- orthorhombic GdHf2LaO7 [No. 74]: DFT-r2SCAN E_f -3.8 eV atom⁻¹
- trigonal Cr3O8Tl [No. 147]: r²SCAN+U E_f -1.8 eV atom⁻¹
- Sr4GeBi [C2/c]: DFT-r2SCAN E_f -0.7 eV atom⁻¹
- monoclinic K2Na2NpS4 [No. 12]: r²SCAN+rVV10 E_f -1.5 eV atom⁻¹
- rhombohedral CeS8Zr4 [No. 166]: DFT-r2SCAN E_f -2.0 eV atom⁻¹
- trigonal Cl6MgTlY [No. 163]: r²SCAN+rVV10 E_f -2.2 eV atom⁻¹
- orthorhombic Ag4Au2Pd [No. 65]: DFT-r2SCAN E_f 0.0 eV atom⁻¹
- monoclinic F8Li2NpSr [No. 5]: r²SCAN+U E_f -3.8 eV atom⁻¹
- rhombohedral Cl6InNa2Tb [No. 146]: r²SCAN+rVV10 E_f -2.1 eV atom⁻¹
- orthorhombic Se2Si2Zr5 [No. 64]: DFT-r2SCAN E_f -1.2 eV atom⁻¹
- triclinic Fe2Ti13 [No. 2]: DFT-r2SCAN E_f 0.1 eV atom⁻¹
- SrAg2Ga3 [Cmcm]: DFT-r2SCAN E_f -0.3 eV atom⁻¹
- monoclinic B2BaCdO5 [No. 5]: DFT-r2SCAN E_f -2.5 eV atom⁻¹
- tetragonal CuPd3 [No. 139]: DFT-r2SCAN E_f -0.1 eV atom⁻¹
- triclinic Cd6H2O19Si6 [No. 2]: DFT-r2SCAN E_f -2.2 eV atom⁻¹
- tetragonal AlCa2Pd4Sn3 [No. 115]: DFT-r2SCAN E_f -0.7 eV atom⁻¹
- InWO4F [C2/m]: DFT-r2SCAN E_f -2.3 eV atom⁻¹
- rhombohedral Ni2Sc4Zn [No. 166]: DFT-r2SCAN E_f -0.3 eV atom⁻¹
- monoclinic BaLaMnTe4 [No. 11]: r²SCAN+rVV10 E_f -1.4 eV atom⁻¹
- monoclinic Rb4S5Sb2 [No. 8]: r²SCAN+rVV10 E_f -1.0 eV atom⁻¹
- cubic CrFe4Mo [No. 216]: DFT-r2SCAN E_f 0.2 eV atom⁻¹
- monoclinic BeCl5RbSr [No. 15]: r²SCAN+rVV10 E_f -2.3 eV atom⁻¹
- monoclinic AsBr2IZn3 [No. 6]: r²SCAN+rVV10 E_f -0.7 eV atom⁻¹
- orthorhombic LaSe3Y [No. 62]: r²SCAN+rVV10 E_f -2.3 eV atom⁻¹
- hexagonal La2RhSi3 [No. 191]: DFT-r2SCAN E_f -1.0 eV atom⁻¹
- orthorhombic AgGa2In5 [No. 63]: DFT-r2SCAN E_f 0.1 eV atom⁻¹
- trigonal Ag2CdCl9Cs3 [No. 164]: r²SCAN+rVV10 E_f -1.5 eV atom⁻¹
- monoclinic As2GeSeY4 [No. 10]: DFT-r2SCAN E_f -1.7 eV atom⁻¹
- Ta5W4Pt [P4/mmm]: DFT-r2SCAN E_f -0.2 eV atom⁻¹
- monoclinic GeLi2Se4Sn [No. 8]: r²SCAN+rVV10 E_f -0.8 eV atom⁻¹
- trigonal CaLaPd2Zn2 [No. 164]: DFT-r2SCAN E_f -0.6 eV atom⁻¹
- monoclinic C15H11ClO2 [No. 4]: r²SCAN+rVV10 E_f -0.1 eV atom⁻¹